HSE06 ΔSCF on r2SCAN+rVV10 geometries run on SiO₂(101) (α-cristobalite, single SiOH: 4.9 nm⁻²), surface O atom (bonded to H and Si, and to Al of the adsorbate; donating an H bond to O; level with the adsorbate-free surface's top heavy atom) beside the adsorbed product of the step O-AlMe(OiPr)* + O3 → O-Al(OiPr)(CH2-OOOH)* (earlier: AlMe2(OiPr) monomer binds at O-H and loses Me as CH4), 0.61 nm⁻² coverage (remark: its lab check passed, but had no case like this; the product may have lower forms) finished: O 1s core ionization energy (relative to the vacuum level of the surface with no adsorbate, calibrated using one experimental peak) = 539.34 eV, O 1s CLS relative to the substrate component = 1.39 eV
r2SCAN ΔSCF on r2SCAN+rVV10 geometries run on hydroxylated α-Al₂O₃(0001) slab carrying 15.3 bridging OH groups per square nanometer of surface, surface O atom (bonded to 2 Al, and to Zn of the adsorbate; accepting an H bond from O; 0.1 Å below the adsorbate-free surface's top heavy atom) beside the adsorbed product of the step O-H* + ZnEt2 → O-ZnEt* + C2H6, 0.73 nm⁻² coverage (remark: its lab check passed, but had no case like this; the product may have lower forms) finished: O 1s core ionization energy (relative to the vacuum level of the surface with no adsorbate, calibrated using one experimental peak) = 533.45 eV, O 1s CLS relative to the substrate component = -0.79 eV, initial-state component of the O 1s binding energy shift with respect to the substrate line = -0.86 eV, core-hole screening contribution to the O 1s BE shift relative to the substrate signal = 0.07 eV